Simulation summary

DFT-r2SCAN run on Nb2 Ru5 Ti3 in P2/m, +0.8% uniaxial strain along [100] finished: d_max from Ti to its first coordination shell = 2.703 Å, average lateral strain = -0.245 %
PET-OMat-S (machine-learned potential) run on As1 La1 Te1 in Pnma, +2.4% biaxial strain in the (001) plane finished: strain energy per atom = 11.99 meV per atom, mean biaxial stress (tension positive) = 2.627 GPa
DFT-PBEsol run on hcp tin in P6₃/mmc finished: DOS near EF (about ±0.2 eV) = 0.503 states/eV per atom
PBE+U run on Co4 O9 V2 in P3̄c1 finished: formation energy = -1.78 eV per atom
DFT-PBE run on Hf1 O8 Sn1 Ti2 in Imm2 finished: cell length a = 6.702 Å, lattice parameter b = 6.748 Å, lattice parameter c = 6.206 Å, mass per unit volume = 6.164 g cm⁻³, mean distance to the closest neighbouring atom = 1.983 Å
DFT-PBEsol run on Co3 Fe2 Ga1 in P4/mmm, +1.5% biaxial strain in the (100) plane (remark: doubtful) finished: strain energy per atom = 3.465 meV per atom
RPBE run on C1 Ti1 W1 in P3m1, at 10 GPa finished: volume per atom = 12.3 Å^3/atom
PBE+D3(BJ) run on arsenic(III) telluride, two-dimensional crystal finished: IP = 4.72 eV